Calculated properties

Q: What does r²SCAN give for IrMn₂O₄ in Cmmm?
A: The formation energy is -1.44 eV/atom.

Task: estimate the SevenNet-0+D3(BJ) (machine-learned potential) result for BiCuSeTe in R-3m.
Answer: formation energy -0.20 eV/atom

Task: estimate the LDA result for CoHfAs in Pnma (remark: doubtful: it includes the strain energy of another functional's geometry).
Answer: formation energy -0.94 eV/atom

Task: estimate the PBEsol result for Y₂Sb in I4/mmm.
Answer: formation energy -0.88 eV/atom

Task: estimate the HSE06 result for Au₂CoLa₅ in Pbam (remark: doubtful: it includes the strain energy of another functional's geometry).
Answer: formation energy -0.41 eV/atom

Task: estimate the r2SCAN+SOC result for SnAu₈ in I4/mmm (remark: doubtful: it includes the strain energy of another functional's geometry).
Answer: formation energy 0.02 eV/atom

Q: What does r²SCAN give for AlZn₂Mg₂ in P4/mbm?
A: The formation energy is -0.04 eV/atom.

Q: What does HSE06 give for NaPSe3 in P-1?
A: The formation energy is -0.50 eV/atom.